| Compound | Space group | System | Method | Remark | Result | measured |
|---|---|---|---|---|---|---|
| Li<sub>2</sub>O | Fm-3m | at 10 GPa | PBE | - | direction-averaged hole mass m<sub>h</sub> (harmonic mean) 1.325 m_0 | - |
| α-AlLiO<sub>2</sub> | R-3m | - | r²SCAN | - | direction-averaged hole mass m<sub>h</sub> (harmonic mean) 1.762 m_0 | - |
| calcite CaCO<sub>3</sub> | - | - | r²SCAN | - | direction-averaged hole mass m<sub>h</sub> (harmonic mean) 2.660 m_0 | - |
| rutile SnO<sub>2</sub> | P4<sub>2</sub>/mnm | - | PBE+rVV10L | - | direction-averaged hole mass m<sub>h</sub> (harmonic mean) 1.412 m_0 | - |
| CaGeN<sub>2</sub> | R-3m | - | GLLB-SC | - | direction-averaged hole mass m<sub>h</sub> (harmonic mean) 0.912 m_0 | - |
| 3C-SiC | - | - | PBEsol | - | direction-averaged hole mass m<sub>h</sub> (harmonic mean) 0.491 m_0 | hole mass 0.45 m_e (3C) |
| SrSe | Fm-3m | using the BaSe cell parameters | LDA | - | direction-averaged hole mass m<sub>h</sub> (harmonic mean) 0.427 m_0 | - |
| CdBaF<sub>4</sub> | P4/mmm | - | LDA | doubtful | direction-averaged hole mass m<sub>h</sub> (harmonic mean) 1.805 m_0 | - |
| antifluorite Na<sub>2</sub>Te | - | - | r²SCAN | - | direction-averaged hole mass m<sub>h</sub> (harmonic mean) 0.730 m_0 | - |
| zinc-blende BN | - | ε<sub>biax</sub> = +2% in the (001) plane | RPBE | - | direction-averaged hole mass m<sub>h</sub> (harmonic mean) 0.521 m_0; strain energy 12.77 meV atom⁻¹; ⟨σ<sub>∥</sub>⟩ (tension positive) 16.31 GPa | - |
| K2PdBr4 | P4/mmm | +3% uniaxial strain along [001] | SCAN | doubtful | direction-averaged hole mass m<sub>h</sub> (harmonic mean) 3.560 m_0 | - |
| C | Fd-3m | ε<sub>biax</sub> = +2% in the (001) plane | PBEsol | - | direction-averaged hole mass m<sub>h</sub> (harmonic mean) 0.329 m_0; ⟨σ<sub>∥</sub>⟩ (tension positive) 21.79 GPa | C (diamond, Fd-3m): hole mass 1.1 m_e (single crystal, 1e+16 carriers per cm³, 300 K, type IIb, p-type, optical) |
| scheelite WSrO<sub>4</sub> | I4<sub>1</sub>/a | - | r²SCAN | doubtful | direction-averaged hole mass m<sub>h</sub> (harmonic mean) 2.463 m_0 | - |
| zinc-blende AlAs | F-43m | uniaxial strain ε = -2.4% along [110] | LDA | - | direction-averaged hole mass m<sub>h</sub> (harmonic mean) 0.230 m_0 | - |
| ceria (CeO<sub>2</sub>) | - | ε<sub>biax</sub> = +2.25% in the (001) plane | mBJ | - | direction-averaged hole mass m<sub>h</sub> (harmonic mean) 1.708 m_0 | - |
| ordered Mg<sub>0.5</sub>Zn<sub>0.5</sub>F<sub>2</sub> | I4<sub>1</sub>md | - | PBEsol | doubtful | direction-averaged hole mass m<sub>h</sub> (harmonic mean) 2.881 m_0 | - |
| alpha-GeTe | - | ε<sub>biax</sub> = +1.6% in the (0001) plane | PBEsol | doubtful | direction-averaged hole mass m<sub>h</sub> (harmonic mean) 0.072 m_0 | GeTe (R3m): hole mass 0.3 m_e (2e+20 carriers per cm³, density-of-states) |
| beta-Li<sub>3</sub>Sb | - | - | MS2 | - | direction-averaged hole mass m<sub>h</sub> (harmonic mean) 0.294 m_0 | - |
| Ga2AlPSb2 | I-4m2 | - | PBE+D2 | - | direction-averaged hole mass m<sub>h</sub> (harmonic mean) 0.116 m_0 | - |
| InScLuN<sub>3</sub> | I4mm | - | PBEsol | - | direction-averaged hole mass m<sub>h</sub> (harmonic mean) 0.323 m_0; isotropic shear modulus μ (Hill approximation) 125.8 GPa; VRH Young's modulus 308.8 GPa; c<sub>11</sub> 372.1 GPa; c<sub>12</sub> 79.62 GPa | - |
| BaSe<sub>3</sub> | P-42<sub>1</sub>m | - | PBEsol | - | direction-averaged hole mass m<sub>h</sub> (harmonic mean) 0.725 m_0; isotropic shear modulus μ (Hill approximation) 23.35 GPa; VRH Young's modulus 57.59 GPa; c<sub>11</sub> 58.68 GPa; c<sub>12</sub> 34.24 GPa | - |
| ordered In<sub>0.5</sub>Al<sub>0.5</sub>N | P3m1 | - | PBEsol | - | direction-averaged hole mass m<sub>h</sub> (harmonic mean) 0.404 m_0; isotropic shear modulus μ (Hill approximation) 75.77 GPa; VRH Young's modulus 196.6 GPa; c<sub>11</sub> 262.9 GPa; c<sub>12</sub> 108.8 GPa | - |
| PtS | P42/mmc | -1.5% uniaxial strain along [001] | LDA | doubtful | direction-averaged hole mass m<sub>h</sub> (harmonic mean) 0.321 m_0 | - |
| magnesite (MgCO<sub>3</sub>) | R-3c | ε<sub>biax</sub> = -1% in the (0001) plane | PBEsol | - | direction-averaged hole mass m<sub>h</sub> (harmonic mean) 2.961 m_0; strain energy 1.895 meV atom⁻¹; ⟨σ<sub>∥</sub>⟩ (tension positive) -2.946 GPa | - |
| zinc-blende CdTe | F-43m | +1.2% biaxial strain in the (001) plane | WC | - | direction-averaged hole mass m<sub>h</sub> (harmonic mean) 0.123 m_0 | unstrained CdTe (zincblende, F-43m): hole mass 0.66 m_e (77 K) |
| ZnSiN<sub>2</sub> | R-3m | ε<sub>biax</sub> = +0.8% in the (0001) plane | PBE | - | direction-averaged hole mass m<sub>h</sub> (harmonic mean) 0.683 m_0; strain energy 1.965 meV atom⁻¹; ⟨σ<sub>∥</sub>⟩ (tension positive) 4.609 GPa | - |
| CrCaO<sub>4</sub> | I4<sub>1</sub>/amd | - | PBEsol | - | direction-averaged hole mass m<sub>h</sub> (harmonic mean) 4.758 m_0; isotropic shear modulus μ (Hill approximation) 29.47 GPa; VRH Young's modulus 78.48 GPa; c<sub>11</sub> 143.7 GPa; c<sub>12</sub> 23.04 GPa | - |
| ordered Sc<sub>0.5</sub>Al<sub>0.5</sub>N | R3m | uniaxial strain ε = -1.6% along [1-100] | LAK | doubtful | direction-averaged hole mass m<sub>h</sub> (harmonic mean) 2.243 m_0 | - |
| rock-salt ZnO | - | at 6 GPa | PBEsol | - | direction-averaged hole mass m<sub>h</sub> (harmonic mean) 0.744 m_0; isotropic shear modulus μ (Hill approximation) 77.33 GPa; VRH Young's modulus 207.1 GPa; c<sub>11</sub> 306.1 GPa; c<sub>12</sub> 168.9 GPa | ZnO (P63mc) at ambient pressure: hole mass 0.59 m_e (overall value), Young's modulus 116 GPa (ceramic, 298 K, 1.8% porosity); ZnO (wurtzite, P63mc) at ambient pressure: shear modulus 44 GPa (ceramic) |
| cubic SrCl<sub>2</sub> | - | - | PBEsol | - | direction-averaged hole mass m<sub>h</sub> (harmonic mean) 1.010 m_0; isotropic shear modulus μ (Hill approximation) 14.93 GPa; VRH Young's modulus 39.62 GPa; c<sub>11</sub> 72.84 GPa; c<sub>12</sub> 20.85 GPa; c<sub>44</sub> 10.11 GPa | shear modulus 14.41 GPa (fluorite, 298 K, Hill average of single-crystal constants, Brillouin scattering elastic constants), C11 70.2 GPa, C12 16.4 GPa, C44 9.72 GPa |
| rock-salt LiCl | - | - | r²SCAN+D3(BJ) | - | direction-averaged hole mass m<sub>h</sub> (harmonic mean) 1.138 m_0 | - |
| ordered In<sub>0.5</sub>Al<sub>0.5</sub>P | P-4m2 | - | vdW-DF-C09 | - | direction-averaged hole mass m<sub>h</sub> (harmonic mean) 0.253 m_0 | - |